Simulation summary

When the band of the bend of CH bonded to two C and two W (mixed with the bend of CH bonded to two C and W; the highest in wavenumber of 5 such; 2 modes per cell) at the reacting site after the step RuCp2 → Ru(C5H5)* + C5H5* on pristine W(110) slab (cell area 1.1 nm²) is calculated with r2SCAN+rVV10 (remark: not checked against measurements; the product may have lower forms), the integrated IR absorption intensity per cell, polarised along the surface normal is 0.1 km/mol. We ran DD-RSH-CAM on potassium substituting for molybdenum in 2H-MoSe2 and found that its dNN(K–Se) at q = +1 is 2.75 Å, its distance of the K atom from the lattice site, charge +1 is 0.67 Å, its dNN(K–Se) at q = 0 is 2.75 Å, its distance of the K atom from the lattice site, charge 0 is 0.48 Å, its dNN(K–Se) at q = -1 is 2.79 Å and its distance of the K atom from the lattice site, charge -1 is 0.04 Å. We ran HISS on a nitrogen vacancy in BN (F-43m) (spin magnetic moments of 0 and 1 μB in charge states +3 and +2, respectively) (remark: such values missed their lab check) and found that its photon energy of vertical emission on electron capture at charge +3, if radiative is 4.68 eV, its vertical absorption energy for exciting an electron from the defect at charge +2 to the conduction band is 6.65 eV and its vertical optical transition energy for hole ionization at q = +3 is 1.98 eV. When the reaction AlH(CH3)2* → AlH(CH3)* + CH3* on Al-terminated θ-CuAl2(001) precovered with 2.2 dmap per nm² (1.83 nm² cell, dmap: 1-dimethylamino-2-propoxide) is calculated with rev-vdW-DF2 (remark: this method missed its lab check on clean surfaces' barriers; the surface itself rearranges; the layer rearranges into a higher form than its reference, and a lower one may exist), the reverse reaction barrier with respect to separately adsorbed products is 1.02 eV and the transition-state energy referenced to the vapour-phase reactant is -0.53 eV. We ran optB88-vdW//rev-vdW-DF2 on atomic I adsorbed on Si-terminated CoSi2(111) precovered with 2.7 Me-amd per nm² (1.49 nm² cell, Me-amd: N,N'-dimethylacetamidinate) (remark: the same calculation in rev-vdW-DF2 missed its lab check on clean surfaces; the layer rearranges into a lower form than its reference; the layer has a lower arrangement that the search missed; the clean surface's cell may differ in width) and found that its ΔE_ads relative to the clean surface (positive = weaker adsorption) is -0.41 eV. We ran r2SCAN ΔSCF on Ga on Zr's site next to Hf on Zr's site in monoclinic ZrO2 (P21/c) (charge -1, atom: O with 1 Zr at 2.02 Å, 1 Hf at 2.04 Å and 1 Ga at 2.05 Å, 2.0 Å from the defect) (remark: such values missed their lab check) and found that its O 1s core-level shift relative to the same site in the perfect crystal is -0.32 eV, its O 1s core-level binding energy shift relative to the average over O sites in the perfect crystal is -0.55 eV, its initial-state component of the oxygen 1s XPS chemical shift, referenced to the same crystallographic site in the defect-free host is -0.37 eV and its final-state contribution to the O 1s core-level shift relative to the same site in the perfect crystal is 0.05 eV. We ran DD-PBE0 on HSE06 geometries on Zn on Sn's site in rutile SnO2 (P42/mnm) (charge +1, spin 3/2, about Cs symmetry, nucleus: Zn with 3 O at 1.94 to 1.95 Å, part of the defect, 2.36 Å from the atom with the most spin) (remark: a lower, rearranged state exists; the isotropic part lacks core polarization) and found that its isotropic hyperfine coupling constant of ⁶⁷Zn is -5.20 MHz and its ⁶⁷Zn dipolar hyperfine coupling T (A∥ = a_iso + 2T) is 0.27 MHz. We ran rev-vdW-DF2 on the band of the O-H stretch of weakly hydrogen-bonded OH bonded to Si (the lower in wavenumber of 2 such; one mode per cell) at the reacting site before the step O-H* + Hf(MeCp)2Me(OMe) → O-Hf(MeCp)2Me* + MeOH on α-cristobalite SiO2(101) with a single-silanol density of 4.9 nm⁻² (cell area 1.6 nm²) (remark: such values missed their lab check in r2SCAN+rVV10) and found that its band position (harmonic approximation) is 3540 cm^-1. When a complex of a silicon vacancy and phosphorus substituting for silicon in 4H-SiC (hk configuration on Si sites, total magnetic moment 1 μ_B for q = -2 and 0 μ_B for q = -3) is calculated with DD-r2SCAN (remark: such values missed their lab check), the photon energy of vertical emission on electron capture at charge -2, if radiative is 0.16 eV, the vertical absorption energy for exciting an electron from the defect at charge -3 to the conduction band is 0.99 eV, the vertical emission energy for radiative hole capture at charge state -3 is 2.52 eV and the vertical optical transition energy for hole ionization at q = -2 is 3.34 eV. We ran DD-r2SCAN on a complex of a lanthanum vacancy and fluorine substituting for oxygen in rhombohedral perovskite AlLaO3 (lowest-energy configuration for each charge state) (remark: rough, as the host's stress is far from linear; the supercell may bias an open shell's anisotropy; not checked against measurements) and found that its dE_f/dε for biaxial strain in the (001) plane, tension positive, q = 0 is -17 meV/%, its minimum ∂E_form/∂ε over orientations, uniaxial tension along [100] with lateral relaxation, charge state 0 is -12 meV/% and its strain sensitivity of the defect formation energy under [100] uniaxial tensile stress, signed maximum over orientations (q = 0) is 12 meV/%. When a Zn atom (bonded to 4 O; 3.64 Å from the defect) at an O vacancy holding two H (charge 0; as two H on metals; the missing O was bonded to 1 Ga and 3 Zn; nearest metals Ga at 1.8 Å, Zn at 2.0 Å, Zn at 2.7 Å, Zn at 2.8 Å and Zn at 3.1 Å) in amorphous Ga-Zn-O with Ga:Zn = 1:5 is calculated with HSE06 on r2SCAN geometries (remark: such values missed their lab check; a learned potential made the glass), the C_Q(⁶⁷Zn) is 33.6 MHz. We ran rev-vdW-DF2 on the band of the bend of OH bonded to two Hf (the highest in wavenumber of 4 such; one mode per cell) at the reacting site after the step O-H* + MoO2Cl2 → O-MoO2Cl* + HCl on amorphous HfO2 surface model (OH coverage = 6.7 nm⁻²) (cell area 1.2 nm²) (remark: such values missed their lab check in r2SCAN+rVV10; one small patch, and a learned potential made the glass; the product may have lower forms) and found that its band position (harmonic approximation) is 900 cm^-1. We ran HSE06 + one-dimensional multiphonon theory on the aluminum self-interstitial in alpha-Al2O3 (R-3c) (spin magnetic moments of 1 and 0 μB in charge states 0 and -1, respectively, metastable in charge state 0) (remark: such values missed their lab check badly, and real capture can be far faster) and found that its electron capture cross-section σn at 300 K via direct multiphonon emission, defect charge q = 0 before capture is 2.7e-15 cm², its electron capture cross-section σn at 150 K via direct multiphonon emission, defect charge q = 0 before capture is 3.8e-15 cm², its electron capture cross-section σn at 450 K via direct multiphonon emission, defect charge q = 0 before capture is 2.3e-15 cm², its nonradiative electron capture coefficient at 300 K, direct multiphonon emission, for a center initially in charge state 0 is 5.2e-08 cm³/s and its activation energy of the electron capture cross-section near 300 K, charge state 0 is -0.01 eV. When the gas-phase dissociative ionization e⁻ + La(OEt)3 → La(OEt)2 + OEt⁺ (rearranged) + 2 e⁻ is calculated with ωB97M-V//ωB97X-D3(BJ) (remark: not checked against measurements), the minimum energy thermochemically required for the reaction at 0 K is 10.91 eV. We ran r2SCAN+rVV10 on an MFM capacitor at 0 V (ferroelectric: Pca21 Hf0.5Zr0.5O2 (111), both electrodes: Rh (111)) (6 cation planes thick, ordered alloy, fcc Rh strained to fit the film, abrupt single-domain model, polarization counted from cubic fluorite, with 1/2 O added for each outermost cation at its top interface, polarized toward the top interface) (remark: not checked against measurements) and found that its out-of-plane internal field E_int in the film (positive if parallel to the polarization) is 4.4 MV/cm. When the tantalum interstitial in wurtzite GaN (spin magnetic moments of 1 and 0 μB in charge states +4 and +3, respectively, metastable in charge state +4) is calculated with DD-r2SCAN + one-dimensional multiphonon theory with HSE06 coupling (remark: the same atoms are lower as another defect; an unsure charge correction; other routes probably dominate; the repulsion is overstated; such values missed their lab check badly, and real capture can be far faster), the direct NMP hole capture cross section, 300 K, charge state +3 is 2.9e-23 cm². When t-PbZr0.5Ti0.5O3(001) (space group P4mm) between TiC(001) electrodes in short circuit (17 cation planes thick, ending in PbO, ordered alloy, rock-salt TiC strained to fit the film, abrupt single-domain model, planes counted from the interface that the polarization points away from) is calculated with r2SCAN+rVV10 (remark: not checked against measurements; the electrode is strained by up to 7.7%), the DOS at the Fermi level in cation layer 13 is 0.00045 per eV per cation, the DOS at the Fermi level in cation layer 14 is 0.0060 per eV per cation, the DOS at the Fermi level in cation layer 15 is 0.024 per eV per cation, the DOS at the Fermi level in cation layer 16 is 0.047 per eV per cation and the DOS at the Fermi level in cation layer 17 is 0.48 per eV per cation. When a ferroelectric o-phase (Pca21) HfO2 (001) layer between two grounded W (110) contacts (8 cation planes thick, bcc W strained to fit the film, abrupt single-domain model, polarization counted from cubic fluorite, with 1/2 H added for each outermost cation at its top interface, polarized toward the top interface) is calculated with r2SCAN+rVV10 (remark: not checked against measurements), the out-of-plane internal field E_int in the film (positive if parallel to the polarization) is 1.9 MV/cm. When Co diffusion along the (11-22)[1-100] symmetric tilt grain boundary in hcp Ru is calculated with GGA-PBEsol (remark: the same calculation in r2SCAN missed its lab check), the [1-100] diffusion activation energy, migration plus any defect formation is 4.52 eV, the [11-2-3] diffusion activation energy, migration plus any defect formation is 3.82 eV, the change in diffusion activation energy from bulk to boundary (direction of lowest activation energy) is -1.37 eV and the Ea,gb(min) − Ea,bulk + ΔE_seg is -1.47 eV. When the reaction Ni(CH2CHCH2)* → Ni* + CH2CHCH2* on Ni(111) is calculated with r2SCAN+rVV10//rev-vdW-DF2 (remark: this method puts whole depositions too far uphill), the surface reaction energy ΔE, each adsorbate in its own cell is -0.05 eV. When a Ta atom (in C8H24N4Ta; bonded to 4 N, and to 2 Ni of the surface) of reacted Ta(NMe2)5 (split into C8H24N4Ta (on Ni and Si) and C2H6N (on Ni and Si)) on bare, unpassivated NiSi(010) (space group No. 62, Pnma setting, b shortest) (surface concentration Γ = 0.44 nm⁻²) is calculated with r2SCAN ΔSCF on r2SCAN+rVV10 geometries (remark: not checked against measurements; the thin slab distorts; the surface is metastable, as it has a lower form; other products may be lower; less sure for a transition metal in a compound), the core-level Ta 4f7/2 binding-energy shift (relative to Ta bonded to 5 N in gaseous Ta(NMe2)5, after adding the adsorbate-free surface's work function) is -0.36 eV, the initial-state part of the Ta 4f7/2 shift (relative to Ta bonded to 5 N in gaseous Ta(NMe2)5, after adding the adsorbate-free surface's work function) is 2.31 eV and the final-state (screening) part of the Ta 4f7/2 shift (relative to Ta bonded to 5 N in gaseous Ta(NMe2)5, after adding the adsorbate-free surface's work function) is -2.67 eV. We ran r²SCAN on the La adatom on the Si-terminated (101) surface of ThSi2-type LaSi2 (top atoms rearranged into the most stable geometry found in the bulk-terminated surface cell) (remark: not checked against measurements; its lowest form is La on Si's site plus Si adatom; a lower path may exist; uses lower magnetic states in which it wasn't relaxed; this form of the face wouldn't be stable in equilibrium) and found that its hTST prefactor for jumps in the [010] direction is 4.4 THz and its magnitude of the imaginary mode frequency at the saddle point for the hop along [010] is 1.2 THz. We ran all-electron r2SCAN ΔSCF on r2SCAN+rVV10 geometries on a C atom (bonded to 2 H and 2 C) of gaseous propionic acid (EtCOOH) (isolated molecule) and found that its C 1s chemical shift referenced to the carbon atom bonded to 4 H in the free CH4 molecule is 0.57 eV. We ran ωB97M-V//ωB97X-D3(BJ) on the protonolysis channel of the gas-phase Ga(CH3)3 + HN(CH3)2 reaction leading to Ga(N(CH3)2)(CH3)2 + CH4 and found that its Eckart κ(T) for the highest transition state at T = 100 °C is 6.4, its Eckart κ(T) for the highest transition state at T = 200 °C is 2.9, its Eckart κ(T) for the highest transition state at T = 300 °C is 2 and its Eckart κ(T) for the highest transition state at T = 400 °C is 1.6. We ran HISS on a Si vacancy near the interface of SiO2 on relaxed Si0.75Ge0.25(001) (3.8 Å into the Si0.75Ge0.25 from interface 1, at a site bonded to 1 Ge + 3 Si, Fermi level at the VBM of Si0.75Ge0.25, against Si) (remark: one site in one model; includes a wider rearrangement of the stack; the defect moves or rebonds away from this site; not converged with the cell's size; not checked against measurements) and found that its formation energy, charge state -1 is 4.05 eV. When Hf(MeCp)2(CH3) adsorbed on Hf/N-terminated HfN(100) is calculated with optB88-vdW//rev-vdW-DF2 (remark: the same calculation in rev-vdW-DF2 missed its lab check), the formation energy relative to Hf(s), CH4(g) and H2(g) is 9.70 eV. When a gain peak (mostly the scissor of NH2 bonded to Hf and N) in the infrared difference spectrum (after less before, reacting groups only, field normal to the surface, 20 cm-1 line width) of the step N-HfCl3* + N2H4 → N-HfCl2(NHNH2)* + HCl (earlier: HfCl4 binds at N-H and loses Cl as HCl) on β-Si3N4(0001) with 6.0 NH2 and 6.0 NH per nm² (1.5 nm² cell) is calculated with r2SCAN+rVV10 (remark: such values missed their lab check in r2SCAN+rVV10; the product may have lower forms), the band position (harmonic approximation) is 1622 cm^-1. We ran r²SCAN on an O atom (bonded to 2 In and 2 Ga; 3.35 Å from the defect) at an O vacancy (charge +2; the missing O was bonded to 2 Ga and 1 Zn; nearest metals Ga at 1.9 Å, Zn at 2.1 Å, Ga at 2.6 Å, Ga at 3.2 Å and Zn at 3.3 Å) in amorphous oxide with a metal composition of In:Ga:Zn = 1:3:2 (remark: not checked against measurements; a learned potential made the glass; without the cell's charged background, about 0.2 eV higher per unit of positive charge; with the core hole its sign may differ) and found that its initial-state oxygen 1s core-electron binding energy minus its mean value in the film without defects is 0.02 eV and its ΔEB(O 1s, initial state) with respect to the same site in the defect-free cell is -0.38 eV. When an O atom (bonded to 2 In and 2 Zn; 2.89 Å from the defect) at interstitial H (charge -1; as H on metal; nearest metals Zn at 1.8 Å, In at 2.0 Å, In at 2.1 Å, Zn at 2.9 Å and Zn at 2.9 Å) in amorphous In-Zn-O with In:Zn = 1:2 is calculated with r²SCAN (remark: such values missed their lab check; a learned potential made the glass; usually not the lowest form at this charge; includes a lasting rearrangement of the glass), the ¹⁷O NMR quadrupolar coupling parameter C_Q is -1.07 MHz and the asymmetry parameter of the nuclear quadrupole interaction is 0.24. When the reaction Pt(CH3)3(Cp)* → Pt(cyclo[CCHCHCHCH])(CH3)3* + H* on Si-terminated PtSi(011) (axes b < a < c) precovered with 3.8 N(CH3)2 per nm² (surface cell area 1.58 nm²) is calculated with harmonic transition-state theory on optB88-vdW//rev-vdW-DF2 (remark: the same calculation in rev-vdW-DF2 missed its lab check on clean surfaces' barriers; may be too fast, as any rise to the separated fragments isn't counted), the log10 k_fwd (s⁻¹) at 200 °C is 2.3, the log10 k_fwd (s⁻¹) at 300 °C is 4.0, the log10 k_fwd (s⁻¹) at 400 °C is 5.1 and the log10(reaction probability per collision from the gas) at 300 °C, site blocking by the layer ignored is -8.3. When the step Si3H8* + Br* → SiH3SiH2SiH2* + HBr* on Si-terminated Mo3Si(110) at a pre-existing Br coverage of 7.4 per nm² (surface cell area 1.35 nm²) is calculated with harmonic transition-state theory on RPBE//rev-vdW-DF2 (remark: it may split as it lands; the barrier may be too high, as the path starts above the reactants' lowest state; the layer rearranges into a higher form than its reference, and a lower one may exist), the log10 of the forward rate constant in site⁻¹ s⁻¹ at 200 °C and unit coverages is -22.2, the log10 of the forward rate constant in site⁻¹ s⁻¹ at 300 °C and unit coverages is -16.5 and the log10 of the forward rate constant in site⁻¹ s⁻¹ at 400 °C and unit coverages is -12.5. We ran r2SCAN+rVV10 on a top In atom (originally bonded to 6 F) carrying 2 NMe3 on InF3(01-12) (1.17 nm² cell) (remark: a state may be metastable) and found that its Bader net atomic charge (NAC) of In is 2.06 e, its overall QTAIM (Bader) charge of the ligands is 0.36 e, its In atom outward displacement is 2.67 Å, its shortest surface bond of the In atom is 2.12 Å and its number of bonds still linking the In atom to the surface is 3.